Compound; Symmetry; System; Method; Remark; Result
TiSi; Pnma; 0.2 at.% excess Si; RPBE + transition-state theory with r2SCAN vibrations; "the same calculation in r2SCAN missed its lab check on diffusion in compounds; leaves out a mechanism that could be faster; a lower path may exist"; "diffusion activation energy Q in the a direction at 300 °C for net transport of entire formula units (not tracer diffusion) 3.39 eV; log10 of the mass-transport (not tracer) diffusion coefficient of whole formula units in cm²/s at 100 °C along the a axis -49.1; log10 of the mass-transport (not tracer) diffusion coefficient of whole formula units in cm²/s at 300 °C along the a axis -33.2; log10 of the mass-transport (not tracer) diffusion coefficient of whole formula units in cm²/s at 400 °C along the a axis -28.7"
Ru2Si; Pnma; 0.2 at.% excess Si; PBEsol + transition-state theory with r2SCAN vibrations; "the same calculation in r2SCAN missed its lab check on diffusion in compounds; a lower path may exist"; "Ea of the formula-unit net-transport diffusivity (not tracer) at 300 °C, ∥ b 2.82 eV; base-10 logarithm of the formula-unit diffusion coefficient for net, non-tracer transport along [010], in cm²/s, at 100 °C -41.6; base-10 logarithm of the formula-unit diffusion coefficient for net, non-tracer transport along [010], in cm²/s, at 300 °C -28.0; base-10 logarithm of the formula-unit diffusion coefficient for net, non-tracer transport along [010], in cm²/s, at 400 °C -24.4"
Os₂Al₃; I4/mmm, no. 139; Al-rich by 0.2 at.%; r2SCAN + transition-state theory with r2SCAN vibrations; "this method missed its lab check on diffusion in compounds; uses lower magnetic states in which it wasn't relaxed; a lower path may exist"; "diffusion activation energy Q in the c direction at 300 °C for net transport of entire formula units (not tracer diffusion) 5.27 eV; base-10 logarithm of the formula-unit diffusion coefficient for net, non-tracer transport parallel to c, in cm²/s, at 100 °C -70.6; base-10 logarithm of the formula-unit diffusion coefficient for net, non-tracer transport parallel to c, in cm²/s, at 300 °C -45.8; base-10 logarithm of the formula-unit diffusion coefficient for net, non-tracer transport parallel to c, in cm²/s, at 400 °C -38.9; D0 for net transport of whole formula units (not tracer), ∥ c 4 cm²/s; ΔV* of the net-transport diffusivity of whole formula units (not tracer), along c 1.19 atomic volumes"
Zr₂Si; I4/mcm, no. 140; exactly stoichiometric; r2SCAN + transition-state theory with r2SCAN vibrations; "this method missed its lab check on diffusion in compounds; a lower path may exist"; "diffusion activation energy Q in the c direction at 300 °C for net transport of entire formula units (not tracer diffusion) 5.58 eV; base-10 logarithm of the formula-unit diffusion coefficient for net, non-tracer transport parallel to c, in cm²/s, at 100 °C -75.4; base-10 logarithm of the formula-unit diffusion coefficient for net, non-tracer transport parallel to c, in cm²/s, at 300 °C -49.1; base-10 logarithm of the formula-unit diffusion coefficient for net, non-tracer transport parallel to c, in cm²/s, at 400 °C -41.8; D0 for net transport of whole formula units (not tracer), ∥ c 0.9 cm²/s; ΔV* of the net-transport diffusivity of whole formula units (not tracer), along c 1.17 atomic volumes"
Al₂Lu; Fd-3m, no. 227; Lu-rich by 0.2 at.%; PBEsol + transition-state theory with r2SCAN vibrations; "the same calculation in r2SCAN missed its lab check on diffusion in compounds; a lower path may exist"; "activation energy for net-transport (non-tracer) diffusion of whole formula units at 300 °C 1.86 eV; base-10 logarithm of the diffusion coefficient for net transport of the compound as whole formula units, non-tracer, in cm²/s, at 100 °C -29.0; base-10 logarithm of the diffusion coefficient for net transport of the compound as whole formula units, non-tracer, in cm²/s, at 300 °C -20.2; base-10 logarithm of the diffusion coefficient for net transport of the compound as whole formula units, non-tracer, in cm²/s, at 400 °C -17.8"
TiSi₂; Cmcm, no. 63; Ti-rich by 0.2 at.%; r2SCAN + transition-state theory with r2SCAN vibrations; "this method missed its lab check on diffusion in compounds; leaves out a mechanism that could be faster; a lower path may exist"; "diffusion activation energy Q in the c direction at 300 °C for net transport of entire formula units (not tracer diffusion) 5.06 eV; base-10 logarithm of the formula-unit diffusion coefficient for net, non-tracer transport parallel to c, in cm²/s, at 100 °C -65.0; base-10 logarithm of the formula-unit diffusion coefficient for net, non-tracer transport parallel to c, in cm²/s, at 300 °C -41.2; base-10 logarithm of the formula-unit diffusion coefficient for net, non-tracer transport parallel to c, in cm²/s, at 400 °C -34.6; D0 for net transport of whole formula units (not tracer), ∥ c 2000 cm²/s; ΔV* of the net-transport diffusivity of whole formula units (not tracer), along c 1.96 atomic volumes"
PtAl; P2₁3, no. 198; Pt-rich by 0.2 at.%; PBEsol + transition-state theory with r2SCAN vibrations; "the same calculation in r2SCAN missed its lab check on diffusion in compounds; a lower path may exist"; "activation energy for net-transport (non-tracer) diffusion of whole formula units at 300 °C 2.07 eV; base-10 logarithm of the diffusion coefficient for net transport of the compound as whole formula units, non-tracer, in cm²/s, at 100 °C -32.3; base-10 logarithm of the diffusion coefficient for net transport of the compound as whole formula units, non-tracer, in cm²/s, at 300 °C -22.5; base-10 logarithm of the diffusion coefficient for net transport of the compound as whole formula units, non-tracer, in cm²/s, at 400 °C -19.8"
LuSi; Cmcm, no. 63; Si-rich by 0.2 at.%; RPBE + transition-state theory with r2SCAN vibrations; "the same calculation in r2SCAN missed its lab check on diffusion in compounds; a lower path may exist"; "Ea of the formula-unit net-transport diffusivity (not tracer) at 300 °C, ∥ b 3.25 eV; base-10 logarithm of the formula-unit diffusion coefficient for net, non-tracer transport along [010], in cm²/s, at 100 °C -45.5; base-10 logarithm of the formula-unit diffusion coefficient for net, non-tracer transport along [010], in cm²/s, at 300 °C -30.2; base-10 logarithm of the formula-unit diffusion coefficient for net, non-tracer transport along [010], in cm²/s, at 400 °C -25.9"